Simulation summary

* orthorhombic Hf0.5Zr0.5O2 between TiN(111) electrodes with 5.6 more O per nm², added Si atom (bonded to 2 O at 1.66 to 1.78 Å and 2 Ti at 2.50 to 2.54 Å; 2.0 Å into the orthorhombic Hf0.5Zr0.5O2 from the electrode's outer plane that the polarization points towards) at Si on Hf's site (2.0 Å into the orthorhombic Hf0.5Zr0.5O2 from the electrode's outer plane that the polarization points towards) in a stack: PBEsol ΔSCF on r2SCAN geometries (remark: atoms' shifts narrowly missed their lab check; one small model of the interface; the oxide has a head-to-head domain wall; includes a wider rearrangement of the stack; atoms move off their sites; the oxide's binding energies are probably too high) Si 2p CEBE (zero at EF, scale calibrated to one measured line) 100.25 eV